monoclinic AlGe₂AsO₈ (C2/c, #15) by r2SCAN+rVV10, averaged at 300 K => mean hole effective mass mh* 2.17 mₑ
SiS2 (Fdd2) by r2SCAN+rVV10, without spin-orbit coupling, averaged at 300 K, over all directions => mean hole effective mass mh* 5.37 mₑ
KY2AgO4 (P-3m1) by r2SCAN, without spin-orbit coupling, averaged at 300 K, over all directions => mean hole effective mass mh* 3.36 mₑ
trigonal BaCa₂O₃ (P3̄m1, #164) by r2SCAN, averaged at 300 K, over all directions => mean hole effective mass mh* 1.61 mₑ
Cs3AuI2 (P-3m1) by r2SCAN, without spin-orbit coupling, averaged at 300 K, over all directions => mean hole effective mass mh* 3.21 mₑ
triclinic ordered Mg₂.₇₅Zn₀.₂₅PN (P1, #1) by r2SCAN, without spin-orbit coupling, averaged at 300 K, over all directions => mean hole effective mass mh* 0.57 mₑ
rhombohedral Si₅O(AsO₄)₆ (R3̄, #148) by r2SCAN+rVV10, averaged at 300 K => mean hole effective mass mh* 5.11 mₑ
Mg10ZnO10(OH)F (R-3m) by r2SCAN+rVV10, averaged at 300 K => mean hole effective mass mh* 3.39 mₑ
monoclinic LiBiTiO₄ (P2₁/c, #14) by r2SCAN+rVV10, without spin-orbit coupling, averaged at 300 K, over all directions => mean hole effective mass mh* 2.31 mₑ
HoAlTeO6 (P312) by r2SCAN+rVV10, averaged at 300 K => mean hole effective mass mh* 4.16 mₑ
Ag2HgGeS4 (Pc) by r2SCAN, without spin-orbit coupling, averaged at 300 K, over all directions => mean hole effective mass mh* 1.23 mₑ
orthorhombic perovskite potassium niobate by r2SCAN, without spin-orbit coupling, averaged at 300 K, over all directions => mean hole effective mass mh* 1.89 mₑ
monoclinic ZnBe₄Se₄S (P2₁, #4) by r2SCAN+rVV10, without spin-orbit coupling, averaged at 300 K, over all directions => mean hole effective mass mh* 0.98 mₑ
holmium stannate pyrochlore by r2SCAN+rVV10, averaged at 300 K => mean hole effective mass mh* 1.82 mₑ
rhombohedral LiDyO₂ (R3̄m, #166) by r2SCAN+rVV10, without spin-orbit coupling, averaged at 300 K, over all directions => mean hole effective mass mh* 2.08 mₑ
rhombohedral LiZnSnSbO₆ (R3, #146) by r2SCAN+rVV10, averaged at 300 K => mean hole effective mass mh* 3.14 mₑ
rhombohedral YAgO₂ (R3̄m, #166) by r2SCAN, averaged at 300 K, over all directions => mean hole effective mass mh* 1.59 mₑ
trigonal ordered Rb₁.₅Na₀.₅TeO₃ (P3̄, #147) by r2SCAN+rVV10, without spin-orbit coupling, averaged at 300 K, over all directions => mean hole effective mass mh* 2.05 mₑ
triclinic ordered ZnBe₄Se₃.₅S₁.₅ (P1, #1) by r2SCAN+rVV10, without spin-orbit coupling, averaged at 300 K, over all directions => mean hole effective mass mh* 1.02 mₑ
YAgScGaO5 (P31m) by r2SCAN, averaged at 300 K, over all directions => mean hole effective mass mh* 3.39 mₑ
tetragonal LiBaTeF (P4/nmm, #129) by r2SCAN+rVV10, without spin-orbit coupling, averaged at 300 K, over all directions => mean hole effective mass mh* 0.87 mₑ
orthorhombic InAsO₃ (Pnma, #62) by r2SCAN, without spin-orbit coupling, averaged at 300 K, over all directions => mean hole effective mass mh* 2.71 mₑ
orthorhombic CdBeTe₂ (Pna2₁, #33) by r2SCAN+rVV10, without spin-orbit coupling, averaged at 300 K, over all directions => mean hole effective mass mh* 0.67 mₑ
orthorhombic YAgGe₂Se₄ (Fmm2, #42) by r2SCAN, without spin-orbit coupling, averaged at 300 K, over all directions => mean hole effective mass mh* 0.52 mₑ
Bi(SO3)F (P21/m) by r2SCAN+rVV10, averaged at 300 K => mean hole effective mass mh* 2.70 mₑ
Tl(SO4)F (C2/c) by r2SCAN+rVV10, averaged at 300 K => mean hole effective mass mh* 2.76 mₑ
rhombohedral La₆WO₁₂ (R3̄, #148) by r2SCAN+rVV10, without spin-orbit coupling, averaged at 300 K, over all directions => mean hole effective mass mh* 5.46 mₑ
alpha-quartz-type gallium arsenate by r2SCAN+rVV10, averaged at 300 K => mean hole effective mass mh* 12.67 mₑ
hexagonal Zn₃Be₁₀S₁₃ (P6₃, #173) by r2SCAN, averaged at 300 K, over all directions => mean hole effective mass mh* 1.08 mₑ
orthorhombic Bi₂Ga₄O₉ (Pbam, #55) by r2SCAN+rVV10, averaged at 300 K => mean hole effective mass mh* 3.83 mₑ
monoclinic Ca₇Ag₁₆CdTe₁₆ (P2/m, #10) by r2SCAN, without spin-orbit coupling, averaged at 300 K, over all directions => mean hole effective mass mh* 0.63 mₑ
Cu3Ga3Si5P8S4 (I-4) by a calculation of effective masses (r2SCAN on HSE06's structure, without spin-orbit coupling) => mean hole effective mass mh* 0.73 mₑ, hole effective mass in the lightest direction 0.65 mₑ, highest hole effective mass in any crystal direction 1.00 mₑ, valence-band DOS effective mass 1.67 mₑ, energy separation to the next band at the valence band maximum 0.00 eV, minimum splitting between the top two valence bands near the VBM 0.00 eV